Computed values

the reaction Si2Cl6* → 2 SiCl3* on Si-terminated CoSi2(111) precovered with 3.4 (Cp) per nm² (surface cell area 1.49 nm²) was studied in RPBE//rev-vdW-DF2 (remark: the layer rearranges into a higher form than its reference, and a lower one may exist; the search may have missed a lower arrangement of the layer; the barrier may be too low, as DFT didn't follow the whole path; DFT didn't follow the whole path; the reactant is unbound in this method, so this means little), where its activation barrier from the adsorbed reactant equals 4.84 eV. CH3C(CH)OH* → CH3C(CH)O* + H* on Ir(100) was studied in RPBE//rev-vdW-DF2, where its activation barrier from the adsorbed reactant equals 0.43 eV. H abstraction from adsorbed Mo((CH3)3CN)2(N(CH3)2)2, giving Mo((CH3)3CN)2(CH3NCH2)(N(CH3)2)* and H*, on Mo(321) at a CO precoverage of 5.4 nm⁻² (surface cell area 1.67 nm²) was studied in rev-vdW-DF2 (remark: this method missed its lab check on clean surfaces' barriers; the barrier may be far too high, as the path may not begin at the reactant's lowest pose), where its activation barrier from the adsorbed reactant equals 0.97 eV and its energy of the transition state relative to the gas-phase reactant equals -2.32 eV. Within optB88-vdW//rev-vdW-DF2, the reaction HI* → H* + I* on Al-terminated Al3Ta(110) precovered with 6.5 I per nm² (surface cell area 1.4 nm²) (remark: the same calculation in rev-vdW-DF2 missed its lab check on clean surfaces' barriers; the layer has a lower arrangement that the search missed) is found to have an activation barrier from the adsorbed reactant of 0.80 eV and an energy of the transition state relative to the gas-phase reactant of 0.47 eV. the reaction N2H4* → 2 NH2* on Ru(0001) precovered with 5.9 C2H5 per nm² (1.02 nm² cell) was studied in r²SCAN+rVV10//rev-vdW-DF2 (remark: the same calculation in rev-vdW-DF2 missed its lab check on clean surfaces' barriers), where its activation barrier from the adsorbed reactant equals 0.43 eV, its reverse activation barrier from the separately adsorbed products equals 1.93 eV and its energy of the transition state less that on the clean surface, both relative to the gas equals 1.24 eV. the reaction Al(CH3CH(CH2)CH3)2(CH3O)* → Al(CH3CH(CH2)CH3)2* + CH3O* on Al-terminated D023-ZrAl3(110) was studied in optB88-vdW//rev-vdW-DF2 (remark: the same calculation in rev-vdW-DF2 missed its lab check), where its activation barrier from the adsorbed reactant equals 0.74 eV and its energy of the transition state relative to the gas-phase reactant equals -1.52 eV. Within optB88-vdW//rev-vdW-DF2, the reaction CHCCCH* → 2 CHC* on Rh(100) (remark: the same calculation in rev-vdW-DF2 missed its lab check) is found to have an activation barrier from the adsorbed reactant of 1.31 eV and an energy of the transition state relative to the gas-phase reactant of -3.44 eV. H loss from Ta(CH3O)2(NH3)* to give Ta(CH3O)2(NH2)* and H* on the N-terminated (10-11) facet of epsilon-TaN was studied in r²SCAN+rVV10//rev-vdW-DF2 (remark: the same calculation in rev-vdW-DF2 missed its lab check), where its activation barrier from the adsorbed reactant equals 0.64 eV.